DFT results

Crystal	Symmetry	Case	Method	Remark	Result
Al2NP	R3m	(11-20) surface, 6.9 Å film	rSCAN	-	calculated lowest direct band-gap energy E_dir 1.747 eV
Al1 In1 Mg1 O4	R3m	-	LAK	doubtful	mh* (harmonic average over directions) 2.596 m_0
stannic fluoride	I4/mmm	two-dimensional structure, 1 layer	HSE06@PBE	-	ionisation energy 12.56 eV
PtNiAl2	I4/mmm	(100) surface, 6.2 Å film	PBEsol	-	surface energy σ 1.54 J/m2
In1 Sb3 Se10 Sn4	Pm	-	PBEsol	-	mean nearest-neighbour (NN) distance of antimony for a coordination number of 6 2.883 Å; mean nearest-neighbour (NN) distance of indium for a coordination number of 6 2.824 Å
Al2B2P3N	P-6m2	-	r2SCAN	doubtful: it includes the strain energy of another functional's geometry	E_form 0.15 eV atom⁻¹
Na2LiF3	P-3m1	neutral Na vacancy, 24-atom cell	SCAN	-	total spin magnetic moment of the cell 1 Bohr magnetons; largest local spin magnetic moment μ_spin 0.124 Bohr magnetons
Al4 Co1 (10-11)	R-3m	7.3 Å film	PW91	-	total magnetic moment per atom 0.09 μ_B/atom